r2SCAN+rVV10 run on KLiZrSe3 in P21/m finished: field gradient Vzz (K) = -0.83 ×10²¹ V/m², field gradient's asymmetry (K) = 0.24, quadrupole coupling size (K) = 1.21 MHz, highest NQR line (K) = 0.612 MHz, field gradient Vzz (Li) = 0.028 ×10²¹ V/m², field gradient's asymmetry (Li) = 0.02
r2SCAN run on Y3Mg3RhIr2 in P-62m finished: electrons per atom (filled shells, Y 4d) = 2.1, band centre from the Fermi level (filled shells, Y 4d) = -2.59 eV, electrons per atom (filled shells, Rh 4d) = 8.9, band centre from the Fermi level (filled shells, Rh 4d) = -2.33 eV, electrons per atom (filled shells, Ir 5d) = 8.4, band centre from the Fermi level (filled shells, Ir 5d) = -2.49 eV
r2SCAN run on KUO3I in P2_1/m, monoclinic finished: computed least direct gap = 1.49 eV, computed band gap with spin-orbit coupling = 1.04 eV
r2SCAN run on double perovskite strontium gadolinium tantalate finished: other spins edge below the valence band top = 0.23 eV, other spins edge above the conduction band bottom = 0.22 eV
r2SCAN run on Ti4PdPt in P4/mmm, tetragonal finished: interband ε2 (0.5 eV) = 35, interband ε2 (0.75 eV) = 40, interband ε2 (1 eV) = 41, interband ε2 (1.25 eV) = 37, interband ε2 (1.5 eV) = 34, interband ε2 (2 eV) = 29
r2SCAN run on Fe12GaSi3 in R-3m, rhombohedral finished: electrons per atom (filled shells, Si 3p) = 3.2, band centre from the Fermi level (filled shells, Si 3p) = -4.69 eV
r2SCAN run on Sr2AgZn4Ga3 in P-4m2, tetragonal finished: permittivity at 633 nm (ε1) = -4.0, permittivity at 633 nm (ε2) = 19
r2SCAN run on Sr6ZnIn5 in Cmmm, orthorhombic finished: elastic constant (C11) = 63.3 GPa, elastic constant (C12) = 4.2 GPa, elastic constant (C13) = 23.0 GPa, elastic constant (C22) = 65.0 GPa, elastic constant (C23) = 22.1 GPa, elastic constant (C33) = 46.7 GPa
r2SCAN run on MoRuB in Pnma, orthorhombic finished: absorption of a small sphere in water (400 to 700 nm) = 7.0 μm²/μm³, absorption of a small sphere in water (700 to 1350 nm) = 2.7 μm²/μm³
r2SCAN+rVV10 run on Cs2EuMgSb2 in P-4m2, tetragonal finished: electron density of states mass = 0.38 m_e, effective density of conduction states at 300 K = 5.8e+18 per cm³, distance to the next conduction band of its spin = 0.35 eV, hole density of states mass = 47 m_e, effective density of valence states at 300 K = 8.1e+21 per cm³, distance to the next valence band of its spin = 0.00 eV
r2SCAN run on Sc2ZrRu in Imm2 finished: plasma frequency = 3.50 eV, rms Fermi velocity = 3.59 ×10⁵ m/s, resistivity times mean free path = 15.0 ×10⁻¹⁶ Ω m², lowest plasma frequency = 3.25 eV, highest plasma frequency = 3.83 eV, resistivity times mean free path along best axis = 12.0 ×10⁻¹⁶ Ω m²
r2SCAN run on Ca2Ru2CAs2 in C2/m, monoclinic finished: permittivity at 633 nm (ε1) = 5.5, permittivity at 633 nm (ε2) = 15